Simulation summary

At the DFT-r2SCAN level, GaGe₂ (No. 141) shows an E_form of 0.1 eV per atom.

According to r²SCAN+rVV10, BaNbVO₆ (No. 26) has an E_form of -3.0 eV per atom.

At the DFT-r2SCAN level, ordered Mg₀.₅Cd₀.₅I₂ (No. 82) shows an E_form of -1.0 eV per atom.

According to DFT-r2SCAN, Na₇Sr₈Mg₉ (No. 164) has an E_form of 0.0 eV per atom.

According to r²SCAN+rVV10, Cs₄Te₂Se₃S (No. 6) has an E_form of -1.0 eV per atom.

At the r²SCAN+rVV10 level, PbSn3O8 (P2) shows an E_form of -1.7 eV per atom.

According to r²SCAN+rVV10, Tb₄As₃ (No. 220) has an E_form of -1.5 eV per atom.

According to r²SCAN+rVV10, InSnBi (P63/mmc) has an E_form of 0.0 eV per atom.

At the HSEsol level, AuSi₂P₃ (No. 44) shows an E_form of -0.2 eV per atom.

At the DFT-r2SCAN level, K₄Ba₂Y₂Se₆IBr (No. 6) shows an E_form of -2.0 eV per atom.

According to DFT-PBEsol, Y₉HgTaW₅O₃₂ (No. 3) has an E_form of -2.9 eV per atom.

At the DFT-r2SCAN level, LiAlGe2Si5As2 (C2/m) shows an E_form of -0.2 eV per atom.

According to DFT-r2SCAN, MoGeSi (No. 129) has an E_form of -0.3 eV per atom.

According to r²SCAN+rVV10, V₆GeAs (No. 200) has an E_form of -0.5 eV per atom.

According to r²SCAN+D4, HfO(SeO₃) (No. 15) has an E_form of -2.3 eV per atom.

At the r²SCAN+rVV10 level, ScAgCd (No. 107) shows an E_form of -0.2 eV per atom.